Q: What does r2SCAN give for P2SeO7 [Pa-3]?
A: The hydrostatic bulk modulus is 74.6 GPa.

Task: estimate the r2SCAN result for Sc3AuC2 [P63/mmc].
Answer: hydrostatic bulk modulus 113 GPa

Q: What does r²SCAN+rVV10 give for La3SbN [P63/mmc]?
A: The hydrostatic bulk modulus is 61.3 GPa.

Q: What does r2SCAN give for V12NiAl3 [Pmmm]?
A: The hydrostatic bulk modulus is 166 GPa.